GLLB-SC predicts that Sr2AsBr (R-3m) has an orientationally averaged effective hole mass (harmonic average) of 0.825 m_0.

GGA-PBEsol predicts that ordered Mg0.25Cd0.75Te (I-42m) (biaxially strained by -1.5% in the (110) plane) has an orientationally averaged effective hole mass (harmonic average) of 0.231 m_0, a strain energy of 3.207 meV per atom and an average in-plane stress (σ_xx + σ_yy)/2 (tensile > 0) of -0.931 GPa.

LDA predicts that K2Mg2SbBi (P4mm) (remark: doubtful) has an orientationally averaged effective hole mass (harmonic average) of 0.460 m_0.

r²SCAN predicts that RbLi2BrCl2 (Immm) (uniaxial strain ε = -0.8% along [010]) (remark: doubtful) has an orientationally averaged effective hole mass (harmonic average) of 1.545 m_0.

vdW-DF-cx predicts that C24H16F4I2N2 (P-1) (uniaxial strain ε = -1.2% along [010]) (remark: doubtful: the cells may differ in a second way, such as a distortion that only some of them made, so their differences needn't come from the stated change) has an orientationally averaged effective hole mass (harmonic average) of 4.849 m_0.

MGGAC gives CaSnC2O6 (R-3) ((0001)-plane biaxial strain: +3%, cell clamped out of plane) an orientationally averaged effective hole mass (harmonic average) of 2.862 m_0.

r²SCAN gives SiO2 (Ama2) (at 4 gigapascals) an orientationally averaged effective hole mass (harmonic average) of 4.720 m_0.

r2SCAN+rVV10 gives ordered KPbAs0.5P0.5 (R3m) an orientationally averaged effective hole mass (harmonic average) of 0.459 m_0.

r²SCAN predicts that C14H10Br2 (P21/c) has an orientationally averaged effective hole mass (harmonic average) of 5.544 m_0.

GGA-PBEsol gives ZnHF (Pmn21) (cell parameters taken from MgHF) an orientationally averaged effective hole mass (harmonic average) of 0.564 m_0 and a median photon energy of the optical transitions of 5.287 eV.

PBEsol+D3 predicts that SrO (Pm-3m) has an orientationally averaged effective hole mass (harmonic average) of 0.679 m_0.

r²SCAN gives Tl2PuCl6 (P-3m1) (remark: doubtful) an orientationally averaged effective hole mass (harmonic average) of 2.371 m_0.

GGA-PBEsol gives MgAl2Se2S2 (C2) an orientationally averaged effective hole mass (harmonic average) of 1.097 m_0, a polycrystalline shear modulus in the Voigt-Reuss-Hill approximation of 19.20 GPa, an E_Hill of 49.92 GPa, a Hill-averaged Poisson ratio of 0.300 and a polycrystalline longitudinal sound velocity of 4.663 km s⁻¹.

r²SCAN predicts that Sr3WO6 (Fm-3m) (at 3 gigapascals) (remark: doubtful) has an orientationally averaged effective hole mass (harmonic average) of 1.732 m_0.

r²SCAN gives Ba2RuBiO6 (Fm-3m) (remark: not the ground state) an orientationally averaged effective hole mass (harmonic average) of 0.219 m_0 and a maximum local spin moment of 2.112 μB.

r²SCAN gives LiSr2AuO4 (P4/mmm) (biaxially strained by -1% in the (001) plane) an orientationally averaged effective hole mass (harmonic average) of 1.324 m_0, a strain energy of 2.834 meV per atom and an average in-plane stress (σ_xx + σ_yy)/2 (tensile > 0) of -3.005 GPa.

HSE06+D3 predicts that C7H6FN3O4S2 (P1) ((001)-plane biaxial strain: +2.4%, cell clamped out of plane) (remark: doubtful) has an orientationally averaged effective hole mass (harmonic average) of 5.099 m_0.

r2SCAN+D3(BJ) gives C3H20N4O10 (Fmm2) (at 1 gigapascals) (remark: doubtful) an orientationally averaged effective hole mass (harmonic average) of 5.787 m_0.

r²SCAN predicts that MgHgZn4Te6 (P3m1) has an orientationally averaged effective hole mass (harmonic average) of 0.292 m_0.

GGA-PBEsol gives CdAlPS (R3m) an orientationally averaged effective hole mass (harmonic average) of 0.334 m_0, a polycrystalline shear modulus in the Voigt-Reuss-Hill approximation of 30.63 GPa, an E_Hill of 80.76 GPa, a C11 of 118.2 GPa and a C12 of 50.39 GPa.

GGA-PBEsol predicts that orthorhombic Ba2In2O5 (remark: doubtful) has an orientationally averaged effective hole mass (harmonic average) of 0.701 m_0.

LDA predicts that Cd5Mg2Te7 (R3m) has an orientationally averaged effective hole mass (harmonic average) of 0.208 m_0.

AM05 gives ordered In0.5Ga0.5P (P3m1) (biaxially strained by -1.5% in the (0001) plane) an orientationally averaged effective hole mass (harmonic average) of 0.213 m_0.

GGA-PBEsol predicts that ordered Hf0.25Zr0.75O2 (P1) has an orientationally averaged effective hole mass (harmonic average) of 1.900 m_0.